Relaxed structures from a DFT study of Sc on Si's site at the C core of the 30° Shockley partial in SiC (F-43m)

They can include metastable forms and reference structures, such as a clean host or a free molecule. Learned potentials proposed many of the starting structures, and made any amorphous part.

The defect in the dipole's cell (C288ScSi287, charge +1), relaxed in r2SCAN:
576
Lattice="16.4965 -15.1155 0.7512 15.6266 15.1155 -0.6638 0 0 12.3218" pbc="T T T"
C 9.609 7.231 -0.272
Si 20.339 5.349 -0.165
C 20.323 7.225 -0.173
Si 11.405 7.855 -0.191
Si 22.091 7.858 -0.23
C 11.421 9.752 -0.172
C 16.856 2.198 -0.054
Si 13.28 2.832 -0.094
Si 18.616 2.833 -0.076
C 13.228 4.715 -0.144
C 18.574 4.715 -0.123
Si 15.007 5.34 -0.122
C 14.988 7.225 -0.133
Si 16.766 7.85 -0.129
C 16.768 9.732 -0.105
Si 13.218 10.372 -0.111
Si 18.543 10.356 -0.126
C 18.559 12.23 -0.074
Si 11.698 0.312 0.018
Si 16.939 0.313 0.032
C 13.262 12.264 -0.043
Si 15.064 12.898 -0.02
C 10.013 -0.356 0.057
Si 10.006 -2.252 0.193
Si 20.629 -2.191 0.185
C 22.519 -5.333 0.32
Si 8.26 -4.84 0.345
C 8.292 -3.019 0.3
C 24.318 -2.761 0.338
C 6.464 -5.391 0.45
Si 24.313 -4.688 0.39
Si 4.692 -2.251 0.509
Si 26.146 -2.176 0.648
C 4.727 -0.418 0.559
C 31.671 -0.322 0.842
Si 3.082 0.297 0.752
C 7.562 -0.626 0.939
C 26.293 -0.282 0.939
Si 29.922 0.321 0.892
C 3.257 2.195 0.932
Si 5.085 2.806 1.023
Si 26.524 2.901 1.135
C 5.104 4.714 1.066
C 26.546 4.768 1.165
Si 6.909 5.321 1.196
Si 8.71 7.874 1.242
C 8.784 2.162 1.319
C 24.751 2.349 1.256
C 10.53 4.709 1.329
Si 22.994 5.39 1.288
C 22.986 7.255 1.291
Si 10.574 2.821 1.382
Si 21.267 2.85 1.409
C 15.906 4.713 1.427
C 21.237 4.73 1.367
Si 12.318 5.339 1.38
Si 17.679 5.342 1.418
C 12.306 7.23 1.363
C 17.659 7.225 1.407
Si 14.093 7.853 1.403
Si 19.433 7.852 1.379
C 14.104 9.744 1.429
C 19.43 9.734 1.399
Si 15.89 10.369 1.446
C 23.088 -0.309 1.503
Si 9.057 0.302 1.514
C 14.185 2.198 1.471
C 19.517 2.206 1.47
Si 15.954 2.828 1.474
C 15.928 12.259 1.507
Si 17.717 12.893 1.497
C 12.53 -0.321 1.607
C 17.847 -0.317 1.586
Si 14.287 0.313 1.579
Si 19.597 0.322 1.559
Si 24.725 0.531 1.587
C 14.399 -12.901 1.69
Si 16.19 -12.272 1.675
C 16.233 -10.381 1.732
Si 18.023 -9.758 1.749
C 14.448 -5.346 1.745
Si 16.222 -4.719 1.735
C 16.175 -2.833 1.683
Si 12.614 -2.206 1.692
Si 17.943 -2.203 1.684
Si 12.695 -9.733 1.776
C 12.693 -7.854 1.79
C 18.034 -7.865 1.767
Si 14.469 -7.23 1.762
Si 19.822 -7.24 1.804
C 19.812 -5.346 1.782
Si 10.891 -4.733 1.801
Si 21.597 -4.715 1.831
C 10.855 -2.848 1.757
C 21.557 -2.822 1.767
Si 7.358 -2.369 1.78
Si 23.332 -2.163 1.792
C 23.418 -7.882 1.921
Si 9.139 -7.25 1.889
C 9.128 -5.381 1.896
C 25.22 -5.328 1.965
Si 5.571 -4.757 2.01
C 5.577 -2.861 2.037
Si 27.025 -4.726 2.109
C 27.063 -2.83 2.181
Sc 5.944 0.134 2.25
Si 28.883 -2.215 2.258
C 2.187 -0.331 2.285
Si 0.443 0.314 2.325
C 29.024 -0.32 2.409
Si 27.298 0.329 2.494
C 27.378 2.227 2.64
C 6.02 2.28 2.582
Si 25.665 5.389 2.727
Si 7.812 2.785 2.798
Si 23.89 2.952 2.827
C 7.836 4.697 2.773
C 23.88 4.8 2.814
Si 9.616 5.337 2.843
C 9.616 7.242 2.809
Si 22.095 7.867 2.848
C 22.166 2.226 2.947
C 13.222 4.71 2.938
Si 20.343 5.352 2.915
C 14.987 7.224 2.947
C 20.325 7.231 2.907
Si 11.407 7.86 2.89
C 11.422 9.757 2.91
C 11.483 2.189 2.964
C 16.86 2.199 3.027
Si 13.269 2.823 2.99
Si 18.619 2.834 3.004
C 18.577 4.716 2.958
Si 15.003 5.338 2.959
Si 16.767 7.851 2.952
C 16.772 9.737 2.976
Si 13.217 10.374 2.972
Si 18.55 10.363 2.959
C 18.578 12.247 3.014
C 13.257 12.266 3.042
C 15.196 -0.319 3.125
C 20.491 -0.309 3.127
Si 11.585 0.309 3.118
Si 16.949 0.314 3.112
Si 22.223 0.336 3.053
Si 15.056 12.899 3.064
C 17.06 -12.905 3.204
Si 13.533 -12.262 3.249
Si 18.865 -12.281 3.224
C 13.513 -2.838 3.233
C 18.856 -2.831 3.249
Si 15.275 -2.204 3.21
C 9.771 -0.338 3.182
C 13.569 -10.374 3.3
C 18.91 -10.385 3.289
Si 15.352 -9.747 3.28
C 15.357 -7.859 3.298
Si 11.807 -7.233 3.341
Si 17.14 -7.235 3.302
C 11.788 -5.355 3.327
C 17.123 -5.346 3.285
Si 13.556 -4.721 3.284
Si 18.903 -4.72 3.304
Si 9.943 -2.215 3.286
Si 20.629 -2.196 3.267
Si 20.708 -9.764 3.35
C 10.035 -7.865 3.402
C 20.724 -7.863 3.359
Si 22.518 -7.239 3.434
C 22.523 -5.327 3.399
Si 8.216 -4.739 3.437
C 8.174 -2.807 3.416
C 24.33 -2.747 3.412
C 6.456 -5.373 3.528
Si 24.317 -4.68 3.468
Si 4.721 -2.234 3.671
Si 26.178 -2.188 3.723
C 4.781 -0.393 3.925
C 31.65 -0.321 3.931
Si 3.093 0.307 3.859
C 26.419 -0.315 4.035
Si 29.909 0.321 3.98
Si 24.777 0.529 3.965
C 3.253 2.208 4.009
Si 5.08 2.836 4.077
Si 26.543 2.907 4.216
C 5.099 4.735 4.16
C 26.555 4.772 4.245
C 24.786 2.343 4.344
Si 6.907 5.329 4.272
Si 8.71 7.876 4.322
C 8.754 2.14 4.42
C 10.522 4.699 4.412
C 21.237 4.731 4.447
Si 22.994 5.392 4.371
C 12.304 7.225 4.443
C 22.986 7.256 4.371
C 14.185 2.196 4.548
Si 10.553 2.803 4.472
Si 21.267 2.852 4.487
C 15.906 4.711 4.507
Si 12.313 5.333 4.462
Si 17.678 5.34 4.497
C 17.658 7.222 4.488
Si 19.431 7.849 4.46
Si 14.092 7.851 4.484
C 14.103 9.742 4.509
C 19.427 9.725 4.482
Si 15.889 10.369 4.526
C 23.205 -0.271 4.615
Si 14.284 0.311 4.637
Si 19.596 0.323 4.647
C 19.517 2.206 4.551
Si 15.954 2.827 4.553
C 15.924 12.259 4.587
Si 17.706 12.902 4.578
C 12.529 -0.326 4.651
C 17.847 -0.317 4.672
C 14.394 -12.9 4.771
Si 16.184 -12.268 4.754
C 16.231 -10.378 4.812
Si 18.021 -9.752 4.828
C 18.035 -7.86 4.847
Si 14.471 -7.229 4.843
C 14.45 -5.345 4.827
Si 16.224 -4.719 4.816
C 10.853 -2.854 4.811
C 16.176 -2.833 4.766
C 21.576 -2.808 4.846
Si 12.61 -2.211 4.758
Si 17.943 -2.203 4.766
Si 8.917 0.275 4.807
Si 12.7 -9.731 4.856
C 12.696 -7.853 4.872
Si 9.138 -7.249 4.948
Si 19.824 -7.234 4.885
C 9.127 -5.381 4.938
C 19.817 -5.339 4.863
Si 10.891 -4.735 4.867
Si 21.605 -4.706 4.911
Si 23.363 -2.145 4.877
C 23.418 -7.876 5.002
C 25.219 -5.325 5.046
Si 5.572 -4.775 5.101
Si 7.324 -2.295 5.087
Si 27.025 -4.729 5.193
C 5.576 -2.916 5.156
C 27.061 -2.833 5.273
Si 28.879 -2.211 5.346
C 2.148 -0.319 5.362
Si 0.421 0.321 5.403
Si 5.675 0.295 5.42
C 29.008 -0.315 5.513
Si 27.269 0.342 5.579
C 5.948 2.182 5.637
C 7.321 -0.484 5.662
C 27.383 2.232 5.725
Si 25.663 5.391 5.803
Si 7.791 2.762 5.878
Si 23.896 2.914 5.888
C 7.808 4.676 5.853
C 23.887 4.777 5.891
Si 9.604 5.323 5.923
C 9.608 7.232 5.889
Si 22.094 7.856 5.93
C 11.503 2.188 6.041
C 22.167 2.231 6.025
C 13.226 4.712 6.018
C 18.574 4.714 6.038
Si 15.005 5.339 6.039
Si 20.34 5.349 5.995
C 14.987 7.225 6.028
C 20.324 7.224 5.988
Si 11.404 7.853 5.971
Si 16.767 7.852 6.032
C 11.421 9.75 5.99
Si 18.547 10.363 6.037
Si 22.263 0.357 6.114
C 16.856 2.198 6.106
Si 13.275 2.827 6.068
Si 18.617 2.833 6.083
C 16.77 9.737 6.057
Si 13.218 10.37 6.052
C 18.564 12.248 6.092
C 13.261 12.262 6.123
Si 15.06 12.899 6.146
C 9.971 -0.361 6.247
C 15.179 -0.318 6.203
C 20.521 -0.304 6.199
Si 11.667 0.303 6.186
Si 16.939 0.313 6.191
C 17.053 -12.899 6.284
Si 13.536 -12.261 6.333
Si 18.858 -12.27 6.3
C 13.504 -2.835 6.311
C 18.863 -2.828 6.328
Si 15.268 -2.204 6.289
Si 20.637 -2.191 6.344
C 13.571 -10.374 6.381
C 18.905 -10.378 6.37
Si 20.702 -9.755 6.432
Si 15.353 -9.747 6.362
C 15.359 -7.859 6.379
C 20.721 -7.858 6.445
Si 11.803 -7.23 6.42
Si 17.141 -7.234 6.383
C 11.78 -5.35 6.406
C 17.126 -5.345 6.366
Si 13.551 -4.719 6.363
Si 18.906 -4.718 6.385
Si 9.988 -2.251 6.366
C 10.028 -7.854 6.479
Si 22.516 -7.239 6.515
C 22.52 -5.329 6.482
Si 8.254 -4.818 6.511
Si 24.314 -4.686 6.55
C 8.274 -2.996 6.493
C 24.322 -2.758 6.499
C 6.467 -5.399 6.609
Si 4.701 -2.232 6.715
Si 26.151 -2.189 6.8
C 4.723 -0.34 6.874
Si 3.033 0.319 6.927
C 31.66 -0.321 7.021
C 26.31 -0.29 7.085
Si 29.92 0.322 7.06
C 3.232 2.212 7.09
Si 5.055 2.825 7.158
C 5.097 4.718 7.235
Si 26.542 2.904 7.289
C 26.549 4.767 7.323
C 7.367 -0.503 7.417
C 24.766 2.337 7.425
Si 6.903 5.32 7.356
Si 22.996 5.386 7.446
Si 8.708 7.87 7.403
C 8.788 2.146 7.476
Si 10.568 2.811 7.542
C 10.527 4.703 7.489
C 21.238 4.729 7.527
Si 12.315 5.335 7.541
C 12.305 7.227 7.525
C 22.989 7.248 7.451
Si 19.432 7.85 7.538
Si 24.756 0.527 7.609
C 14.185 2.197 7.63
C 19.518 2.206 7.629
Si 15.953 2.828 7.634
Si 21.266 2.852 7.565
C 15.906 4.712 7.587
Si 17.678 5.341 7.578
C 17.659 7.223 7.567
Si 14.093 7.852 7.565
C 14.104 9.743 7.591
C 19.431 9.729 7.558
Si 15.891 10.37 7.608
C 17.852 -0.317 7.745
C 23.132 -0.298 7.703
Si 9.003 0.27 7.706
Si 14.285 0.312 7.734
Si 19.603 0.323 7.719
C 15.928 12.26 7.671
Si 17.716 12.896 7.662
Si 16.186 -12.268 7.839
C 16.177 -2.833 7.842
Si 12.615 -2.21 7.849
Si 17.945 -2.202 7.844
C 12.533 -0.325 7.76
C 14.398 -12.899 7.854
C 16.231 -10.378 7.896
Si 18.02 -9.753 7.912
Si 12.698 -9.733 7.935
C 12.694 -7.855 7.949
C 18.033 -7.861 7.93
Si 14.47 -7.229 7.921
C 14.449 -5.346 7.905
C 19.813 -5.341 7.946
Si 16.224 -4.719 7.895
C 10.862 -2.856 7.914
C 21.565 -2.817 7.93
Si 9.14 -7.253 8.044
Si 19.821 -7.235 7.969
C 9.132 -5.389 8.048
Si 10.893 -4.737 7.958
Si 21.599 -4.713 7.993
Si 7.358 -2.311 7.975
Si 23.346 -2.175 7.963
C 23.415 -7.884 8.083
C 25.218 -5.331 8.126
Si 5.577 -4.77 8.163
C 5.592 -2.901 8.192
Si 27.024 -4.731 8.27
C 27.059 -2.832 8.342
Si 5.797 0.274 8.294
Si 28.878 -2.218 8.421
C 2.178 -0.327 8.457
Si 0.434 0.316 8.498
C 29.01 -0.321 8.575
Si 27.294 0.342 8.65
C 5.993 2.152 8.685
C 27.38 2.232 8.803
Si 7.819 2.746 8.941
C 7.816 4.665 8.93
Si 25.666 5.386 8.886
Si 23.879 2.945 8.986
C 23.883 4.79 8.974
Si 9.608 5.321 9.002
C 9.609 7.229 8.969
Si 22.096 7.86 9.006
C 11.491 2.185 9.122
C 22.16 2.23 9.108
Si 13.271 2.822 9.149
C 13.223 4.709 9.098
C 18.576 4.716 9.117
Si 15.004 5.338 9.119
Si 20.341 5.351 9.074
C 14.988 7.225 9.108
C 20.325 7.228 9.066
Si 11.403 7.854 9.051
Si 16.769 7.852 9.112
C 16.777 9.74 9.136
C 11.418 9.753 9.071
Si 13.215 10.371 9.133
Si 18.558 10.366 9.116
Si 22.218 0.349 9.222
C 16.859 2.199 9.185
Si 18.617 2.834 9.163
C 13.254 12.265 9.203
C 18.599 12.256 9.169
Si 15.054 12.898 9.225
C 9.817 -0.349 9.332
C 15.199 -0.319 9.28
C 20.495 -0.309 9.288
Si 11.601 0.304 9.271
Si 16.949 0.314 9.269
C 17.057 -12.903 9.369
Si 13.538 -12.258 9.413
Si 18.858 -12.277 9.388
Si 15.351 -9.746 9.444
C 17.122 -5.345 9.447
Si 13.557 -4.722 9.444
C 13.517 -2.84 9.391
C 18.857 -2.829 9.411
Si 9.956 -2.227 9.442
Si 15.276 -2.205 9.369
Si 20.63 -2.197 9.43
C 13.568 -10.372 9.462
C 18.906 -10.385 9.455
Si 20.704 -9.767 9.514
C 15.356 -7.858 9.461
C 20.722 -7.866 9.524
Si 11.807 -7.235 9.501
Si 17.139 -7.234 9.465
C 11.79 -5.359 9.486
Si 18.903 -4.719 9.467
C 10.036 -7.871 9.56
Si 22.515 -7.244 9.597
C 22.52 -5.331 9.562
Si 8.226 -4.755 9.587
Si 24.315 -4.69 9.631
C 8.196 -2.846 9.565
C 24.324 -2.757 9.579
C 6.462 -5.387 9.683
Si 4.767 -2.248 9.776
Si 26.164 -2.201 9.879
C 4.954 -0.358 9.872
Si 3.147 0.296 9.984
C 31.641 -0.322 10.095
Si 29.901 0.322 10.145
C 26.369 -0.31 10.165
C 3.266 2.192 10.163
Si 5.081 2.797 10.234
Si 24.75 0.528 10.263
C 5.108 4.7 10.307
Si 26.545 2.908 10.376
C 26.55 4.769 10.407
Si 6.908 5.314 10.432
C 24.777 2.333 10.502
Si 22.992 5.391 10.533
C 22.985 7.253 10.532
Si 8.708 7.869 10.483
C 8.764 2.129 10.569
Si 10.561 2.801 10.626
C 10.522 4.696 10.571
C 21.234 4.731 10.607
Si 12.314 5.332 10.621
C 12.303 7.225 10.604
C 17.658 7.221 10.648
Si 19.431 7.847 10.619
Si 14.092 7.851 10.644
C 19.428 9.722 10.641
C 14.189 2.197 10.709
C 19.512 2.206 10.71
Si 15.956 2.828 10.713
Si 21.259 2.854 10.653
C 15.907 4.712 10.667
Si 17.678 5.34 10.658
C 14.104 9.741 10.669
Si 15.892 10.368 10.685
C 15.93 12.258 10.743
Si 17.718 12.896 10.731
C 12.549 -0.326 10.807
C 17.84 -0.317 10.829
C 23.188 -0.278 10.785
Si 14.296 0.312 10.796
Si 19.587 0.323 10.809
C 14.393 -12.899 10.935
Si 16.185 -12.269 10.92
C 16.174 -2.833 10.927
Si 12.62 -2.211 10.917
Si 17.941 -2.202 10.927
Si 8.971 0.263 10.91
C 16.229 -10.379 10.976
Si 18.02 -9.755 10.994
Si 12.698 -9.731 11.019
C 12.693 -7.854 11.034
C 18.033 -7.862 11.01
Si 14.469 -7.229 11.005
Si 19.822 -7.237 11.048
C 14.447 -5.345 10.989
C 19.814 -5.341 11.025
Si 10.896 -4.741 11.026
Si 16.222 -4.719 10.978
C 10.867 -2.861 10.968
C 21.572 -2.81 11.01
Si 23.358 -2.16 11.048
Si 9.14 -7.257 11.108
C 9.133 -5.394 11.094
Si 21.602 -4.71 11.075
C 23.417 -7.888 11.162
C 25.217 -5.331 11.208
Si 5.575 -4.785 11.248
Si 7.348 -2.343 11.184
C 5.588 -2.928 11.288
Si 27.021 -4.728 11.354
C 27.053 -2.826 11.432
Si 28.872 -2.212 11.506
C 2.188 -0.325 11.492
Si 0.445 0.316 11.548
Si 5.737 0.254 11.52
C 7.411 -0.537 11.718
C 28.985 -0.314 11.666
Si 27.244 0.351 11.761
C 5.975 2.15 11.791
C 27.373 2.235 11.888
Si 7.804 2.757 12.028
C 7.812 4.67 12.011
C 23.882 4.779 12.049
Si 25.659 5.39 11.97
Si 23.882 2.915 12.067
Si 9.607 5.323 12.083
C 11.509 2.193 12.202
C 22.156 2.227 12.183
Si 22.24 0.348 12.29
C 17.066 -12.905 12.442
C 15.18 -0.318 12.367
C 20.498 -0.304 12.352
Si 13.532 -12.261 12.496
Si 18.873 -12.286 12.466
C 13.568 -10.374 12.544
C 18.911 -10.391 12.529
Si 15.351 -9.748 12.525
C 15.357 -7.86 12.541
Si 17.139 -7.235 12.545
C 17.123 -5.346 12.527
Si 13.551 -4.719 12.527
Si 18.903 -4.719 12.547
C 13.504 -2.834 12.475
C 18.857 -2.83 12.489
Si 15.268 -2.203 12.452
Si 20.709 -9.772 12.59
C 10.026 -7.855 12.644
C 20.723 -7.87 12.599
Si 11.801 -7.23 12.584
C 11.779 -5.35 12.571
Si 22.516 -7.245 12.675
